## SrMgZn2Ge2, (11-20) film, about 9 Å thick (on the ordered crystal's own axes), with Ag for the outermost Zn
MS1 results
work function: 3.8 eV

## Ca4PdAu2Ag(11-20) surface (R-3m), t_film = 12.6 Å
GGA-PBEsol results
γ_surf: 0.7 J/m^2